formula  space group  system  method  remark  volume [Å³/atom]
ordered BBr1.5I1.5  P-6, no. 174  at a pressure of 3 GPa  rev-vdW-DF2  -  28
titanium indium carbide (Ti6In2C)  Fm-3m, no. 225  -  r²SCAN  -  17
SnHfSSe3  Cm, no. 8  -  r2SCAN+rVV10  -  25
Pb4SSe2Te  C2/m, no. 12  -0.75% equibiaxial strain in (001)  GGA-PBEsol  -  29
iron(III) antimonate  I4_1md, no. 109  spin polarisation off  GGA-PBEsol  -  10
Zr6SnBi2 intermetallic  P-62m, no. 189  -  HISS  -  23
FeIr2  Fmmm  -  WC  -  13
FePtPdMn  I-4m2  -  SevenNet-l3i5 (machine-learned potential)  not the ground state  14
WZrS3Se  Pm, no. 6  ε_[001] = +1.5%, uniaxial  GFN1-xTB (tight binding)  doubtful: it relaxed to a cell whose proportions differ from the given one's by over 8%  20
Y4RhTe3  Cmmm  -  r²SCAN  -  29
MgBi2O6  P-31m  -  PET-OMat-S (machine-learned potential)  -  14
Mg2AsN3  Cmce  -  PET-OMat-S (machine-learned potential)  -  12